DFT results

Within HSE06 on r2SCAN geometries, an O atom (bonded to 2 Ga and 2 Zn; 3.21 Å from the defect) at an O vacancy (charge 0; the missing O was bonded to 1 In, 1 Ga and 2 Zn; nearest metals Ga at 1.4 Å, Zn at 1.4 Å, In at 2.5 Å, Zn at 2.7 Å and Zn at 3.4 Å) in amorphous 1:3:2 indium-gallium-zinc oxide (remark: such values missed their lab check; a learned potential made the glass) is found to have a quadrupole coupling C_Q of ¹⁷O of -2.76 MHz.
Within r2SCAN molecular dynamics, the recoil ejection of SiF from the surface of F-passivated 2×1 Si(100) surface with each dimer atom capped by a single F (kick along the outward normal to the group SiF as a whole, which has 3 Si-Si bonds to the surface and whose Si lies 1.51 Å below the highest atom, 1.18 nm² cell at 0 K, one trajectory after a recoil of 8.553 eV) is found to have a rise of the SiF (at 101.93 fs) of 3.56 Å and a rise of the SiF (at 124.7 fs) of 4.04 Å.
the gas-phase reaction Hf(CH3O)(MeCp)2(CH3) + Si(NH2)4 → Hf(MeCp)2(CH3)(NH2) + Si(NH2)3(OCH3) (second reactant: a molecular model of an amino group; surface modeled: silicon nitride) was studied in transition-state theory with Eckart tunneling on PBE0-D3(BJ)//ωB97X-D3(BJ) (remark: not checked against measurements), where its log10 of the rate constant in cm³ molecule⁻¹ s⁻¹ (100 °C, high-pressure limit) equals -23.0, its log10 of the rate constant in cm³ molecule⁻¹ s⁻¹ (200 °C, high-pressure limit) equals -21.6, its log10 of the rate constant in cm³ molecule⁻¹ s⁻¹ (300 °C, high-pressure limit) equals -20.8 and its log10 of the rate constant in cm³ molecule⁻¹ s⁻¹ (400 °C, high-pressure limit) equals -20.1.
An O atom (bonded to 2 In and 1 Ga; 3.22 Å from the defect) at an O vacancy (charge +2; the missing O was bonded to 3 In and 1 Zn; nearest metals In at 2.3 Å, In at 2.7 Å, Zn at 2.7 Å, In at 2.8 Å and In at 3.4 Å) in amorphous In-Ga-Zn oxide (In:Ga:Zn = 5:1:3) was studied in r²SCAN (remark: such values missed their lab check; a learned potential made the glass; includes a lasting rearrangement of the glass), where its quadrupole coupling C_Q of ¹⁷O equals 5.12 MHz and its field-gradient asymmetry η equals 0.25.
Within r2SCAN+rVV10//rev-vdW-DF2, the SiFI2(a) → SiFI(a) + I(a) step on the C49-TiSi2(021) slab terminated by Si (bulk cell with a < c < b) (remark: not checked against measurements) is found to have a reaction energy (each species adsorbed separately) of -0.98 eV.
Within transition-state theory on optB88-vdW//r2SCAN+rVV10, the reaction [C4H11O3Si]* + Mo(CO)6 → [C4H11O3Si]Mo(CO)5* + CO at a full inhibitor layer of butyltrihydroxysilane (bound by Si(nBu)(OH)3 + NH2* → SiC4H11O3* + NH3; 3.4 per nm²), less one molecule per cell, on amorphous Si3N4 with 4.3 NH2 and 4.3 NH per nm² (1.16 nm² cell, gas at 10 Pa) (remark: not checked against measurements; an unconfirmed saddle; its edge-sharing tetrahedra may be unusually reactive; one patch of a glass that a learned potential made; the reference layer relaxed to a lower form; the separated products may be too high; the slab has a lower form; with estimated vibrations) is found to have a log10 of the net rate per site in s⁻¹, ignoring competing reactions (150 °C) of -5.5, a log10 of the net rate per site in s⁻¹, ignoring competing reactions (250 °C) of -4.5 and a log10 of the net rate per site in s⁻¹, ignoring competing reactions (350 °C) of -3.9.
the clean monoclinic ZrO2(-111) surface after O-to-S exchange at 0.8 sites per nm² (1.33 nm² cell) was studied in HSE06//r2SCAN+rVV10, where its highest occupied level of the slab's upper half (relative to vacuum) equals -7.43 eV and its lowest unoccupied level of the slab's upper half (relative to vacuum) equals -2.63 eV.
Within LDA, AlN (wurtzite), Lu content 33.3% of cation sites ((0001) film at -1% biaxial strain, one quasi-random Al32Lu16N48 cell) (remark: the same calculation in r2SCAN+rVV10 missed its lab check) is found to have an optical permittivity perpendicular to c of 5.44 and an optical permittivity along c of 5.62.
Within rev-vdW-DF2, the surface reaction CH2CCHCCH_ads → CHCCHCCH_ads + H_ads on IrAl(110), Al/Ir termination (remark: not checked against measurements) is found to have a reaction energy (each species adsorbed separately) of -0.09 eV.
Within rev-vdW-DF2 on r2SCAN+rVV10 geometries, Mn adatom on free-standing graphene with a H-passivated six-atom pore (one ring missing), one H on each of the 6 rim atoms (remark: not checked against measurements; assumes that the spin changes freely) is found to have a barrier to pass through the sheet from where it lands of 1.10 eV.
The mean line of the regular As atoms inside the GaAs in a stack of HfO2 layer on the (110) surface of GaAs was studied in HSE06 ΔSCF (remark: one small model of the interface), where its difference of the As 3d binding energy from that of gaseous AsH3 (the solid's counted from the valence band maximum of GaAs, and the gas's from the vacuum level) equals -8.38 eV.
Within rev-vdW-DF2 with spin-orbit coupling, the AcBbA BcCaB configuration of double-layer Ga2S3 (α-In2Se3 structure type, inner cations tetrahedral, outer cations octahedral) (sites lettered from the bottom, anions in capitals) (remark: not checked against measurements) is found to have a mean electrostatic potential at the upper layer's atoms minus the lower's of -13.0 mV.
Within HSE06 on r2SCAN geometries, an H that isn't a hydroxyl's at an O vacancy holding one H (charge 0; with one electron trapped on metals) in amorphous In-Ga-Zn oxide (In:Ga:Zn = 4:1:1) (remark: not checked against measurements; a learned potential made the glass; such forms are almost never the stable ones; most sites may ionize in a larger cell; some sites aren't minima in HSE06; some sites ionize in HSE06) is found to have an isotropic ¹H hyperfine coupling (mean over 7 sites) of 30 MHz, an isotropic ¹H hyperfine coupling (lowest of 7 sites) of 6 MHz, an isotropic ¹H hyperfine coupling (highest of 7 sites) of 85 MHz and a scatter (1σ) of the isotropic ¹H hyperfine coupling (over 7 sites) of 28 MHz.
An O atom (bonded to 2 In and 1 Ga at 1.89 to 2.11 Å) in amorphous 1:1:2 indium-gallium-zinc oxide (defect-free, quenched sample 3) was studied in r²SCAN (remark: such values missed their lab check; a learned potential made the glass), where its quadrupole coupling C_Q of ¹⁷O equals 5.53 MHz and its field-gradient asymmetry η equals 0.49.
Within r²SCAN, the recoil ejection of NH2 from the surface of aminated monoclinic HfO2(001), with 3.8 bridging NH2 and 3.8 bridging OH per nm² (kick along the outward normal to the group NH2 as a whole, which has 2 N-Hf bonds to the surface and whose N lies 0.82 Å below the highest atom, 1.06 nm² cell at 0 K) (remark: on a coarse k-mesh that may miss the band edges) is found to have a computed band gap of the slab (before the kick) of 4.31 eV.
The reaction [CHO2]* + Ru(tmm)(CO)3 → [CHO2]Ru(tmm)(CO)2* + CO (Ru(tmm)(CO)3 = tricarbonyl(trimethylenemethane)ruthenium) at a full inhibitor layer of HCOOH (bound by HCOOH + OH* → CHO2* + H2O; 4.1 per nm²) on amorphous SiO2 with 4.1 OH per nm² (1.45 nm² cell) was studied in ωB97M-V//r2SCAN+rVV10 (remark: not checked against measurements; an unconfirmed saddle; one patch of a glass that a learned potential made; the slab has a lower form), where its transition-state energy (relative to the separated reactants) equals 1.25 eV and its activation barrier (from the adsorbed state) equals 1.82 eV.
the gas-phase reaction Ru(C2H5)Cp(CO)2 + Si(OH)(NH2)3 → Ru(OSi(NH2)3)Cp(CO)2 + C2H6 (second reactant: a molecular model of a silanol on nitride; surface modeled: silicon nitride) was studied in transition-state theory with Eckart tunneling on ωB97M-V//ωB97X-D3(BJ) (remark: not checked against measurements), where its log10 of the reaction probability per collision (100 °C, high-pressure limit) equals -34.6, its log10 of the reaction probability per collision (200 °C, high-pressure limit) equals -28.8, its log10 of the reaction probability per collision (300 °C, high-pressure limit) equals -25.1 and its log10 of the reaction probability per collision (400 °C, high-pressure limit) equals -22.4.
the OH⁻-induced splitting of the Si–N bond of the water-solvated silicon nitride cluster Si(OH)3-NH2 (3 further explicit waters, etchant at 1 mol/L, associative path) was studied in DLPNO-CCSD(T)/CBS//B3LYP-D4 plus ωB97M-V/SMD solvation (remark: this method missed its lab check), where its Gibbs energy of the third intermediate relative to the separated reactants (adduct, 25 °C) equals -8.3 kJ/mol, its Gibbs energy of the fourth transition state relative to the separated reactants (Si-N breaks, 25 °C) equals -6.6 kJ/mol and its Gibbs energy of the product complex relative to the separated reactants (25 °C) equals -51.3 kJ/mol.
gaseous ZrCp (name: (cyclopentadienyl)zirconium) was studied in binary-encounter-Bethe (BEB) theory on Hartree-Fock orbitals with an ωB97M-V threshold (remark: not checked against measurements; Hartree-Fock's electronic state may differ from DFT's; a ground state's spin is unsure), where its peak total electron-impact ionization cross section equals 17.6 Å² and its electron energy at the peak of the ionization cross section equals 62 eV.
Ti at the (20-21)[1-210] symmetric tilt grain boundary in hcp Ru (substituting for Ru, 4.18 solute atoms per nm²) was studied in LAK + Landauer transport (remark: the same calculation in r2SCAN missed its lab check on pure metals' clean boundaries; may not be converged), where its specific resistance added to the clean boundary's equals 0.179 fΩ m², its specific resistance equals 0.646 fΩ m², its mean electron reflection probability equals 49.3 % and its Landauer conductance per area equals 0.7634 ×10¹⁵ S/m².
the gas-phase reaction AlMe2(tBu) → AlHMe2 + Me2C=CH2 was studied in transition-state theory on ωB97M-V//PBE0-D3(BJ) (remark: not checked against measurements), where its log10 of the high-pressure rate constant in s⁻¹ (200 °C) equals -2.5, its log10 of the high-pressure rate constant in s⁻¹ (300 °C) equals 0.1 and its log10 of the high-pressure rate constant in s⁻¹ (400 °C) equals 2.0.
Within a collision-limit estimate on PBE0-D3(BJ), the gas-phase reaction SnF4(AsH3) → SnF4 + AsH3 (remark: not checked against measurements) is found to have a log10 of an upper bound on the high-pressure rate constant in s⁻¹ (200 °C) of 11.7 and a log10 of an upper bound on the high-pressure rate constant in s⁻¹ (300 °C) of 12.6.
Within r2SCAN + T-matrix and Boltzmann transport, chlorine substituting for arsenic in zinc-blende indium(III) arsenide (charge +2, no free-carrier scattering, 1e20 defects/cm³) (remark: this method missed its lab check on dopants that give free carriers; the defect's scattering is probably a little low; the host's gap nearly or wholly closes in this functional) is found to have a lattice thermal conductivity at 200 K of 14.8 W/(m K), a lattice thermal conductivity at 400 K of 8.69 W/(m K) and a lattice thermal conductivity at 600 K of 6.14 W/(m K).
Within PBEsol, a substitutional zinc atom in cubic diamond (carbon) (charge -2) (remark: from a small supercell, whose images affect the defect strongly) is found to have an on-site force constant of Zn (in any direction) of 36.8 eV/Å².